According to r2SCAN+rVV10, the reaction P-O + HCl → P-Cl + H-O of one molecule with one P-O bond in amorphous phosphosilicate with a 1:8 phosphorus-to-silicon atom ratio (represented by Si₃₂P₄O₇₄) (one typical 1.56 Å bond, attacked P coordination: 4 O, leaving O coordination: 1 P + 1 Si, angle at leaving O: 144°, molecule adjacent, before reaction) (remark: the glass is a bond-switching model) has a Bader charge on P at the site of attack of 3.79 e, a Bader charge on the leaving O atom of -1.60 e, a Bader effective charge of the Cl atom originating from the molecule of -0.39 e and a Bader charge q(H) of the transferred atom of 0.39 e.
According to r2SCAN+rVV10, the reaction P=O + H2O → P(OH)-OH of one molecule with one P=O bond in BPSG oxide with atomic ratios B/Si = 3/14 and P/Si = 2/14 (simulation cell Si₂₈B₆P₄O₇₅) (at one 1.45 Å bond picked as typical, with the attacked P bonded to O at 1.45, O at 1.57, O at 1.57 and O at 1.58 Å, and the double bond's O to P at 1.45 Å, the 1st of 2 such, in the product) (remark: the glass is a bond-switching model) has a Bader charge on P at the site of attack of 3.76 e, a q_Bader(double-bond O) of -1.38 e, a Bader effective charge of the O atom originating from the molecule of -1.43 e and a Bader charge q(H) of the transferred atom of 0.65 e.